DFT results

Crystal & Space group & Case & Method & Remark & Result \\
\hline
CsLiTeBr$_6$ & P312, trigonal & - & PBEsol & - & elastic stiffness c44 5.09 GPa; maximum zone-centre vibrational frequency of the computational cell 265.6 cm^-1; ν$_H$ 0.325; longitudinal wave speed c$_L$ in a polycrystal 2.186 km s⁻¹; transverse sound velocity v$_t$ of the polycrystalline aggregate 1.114 km s⁻¹; θ$_D$^el 110.6 K \\
InGa2AlSe6 & C2/c & - & mBEEF & doubtful: it includes the strain energy of another functional's geometry & formation energy from the elements -0.59 eV atom⁻¹ \\
Hf$_2$TiNi$_4$Si$_4$ & Immm, orthorhombic & neutral Si on the Ni site, 33-atom supercell, elemental reference states & PET-OMat-S (machine-learned potential) & - & energy of formation 1.37 eV \\
Pt2Pd9Cu & P4/mmm & neutral Cu-on-Pt antisite, 48-atom cell & r²SCAN & - & near-Fermi-level density of states (DOS, window half-width ≈ 0.4 eV) 1.429 states/eV per atom \\
Si5C3 & I-42m & - & rev-vdW-DF2 & - & formation energy from the elements 0.07 eV atom⁻¹ \\
Zr$_2$Cu$_2$Zn & P4/mbm, tetragonal & Zn-site Li, 1/6 substitution & HSE06 & - & near-Fermi-level density of states (DOS, window half-width ≈ 0.4 eV) 0.661 states/eV per atom \\
Ti$_2$TaRu$_6$Al$_3$ & P-3m1, trigonal & neutral vacancy on the Ru sublattice (next to 4 Al, 3 Ta and 1 Ti), simulation box of 36 atoms & SCAN+rVV10 & - & near-Fermi-level density of states (DOS, window half-width ≈ 0.4 eV) 0.599 states/eV per atom \\
Ti$_3$O$_4$ & I4/mmm, tetragonal & - & r²SCAN & - & unit-cell parameter a 4.125 angstrom; lattice parameter c 8.156 angstrom \\
Co$_5$Pd$_4$Ni & P3m1, trigonal & - & EAM (force field) & - & elastic stiffness c44 48.26 GPa; ν$_H$ 0.354 \\
K2AuAgO4 & Amm2 & (010) surface, 10.7 Å film & LDA & - & electron affinity (EA) 3.98 eV \\
TiNbWAl$_5$ & P4/mmm, tetragonal & - & r²SCAN & - & near-Fermi-level density of states (DOS, window half-width ≈ 0.4 eV) 0.513 states/eV per atom \\
zinc blende InN & - & In-site Zr, 3.7% Zr-doped & mBEEF & - & calculated energy separation between the highest filled and lowest empty states 0.000 eV \\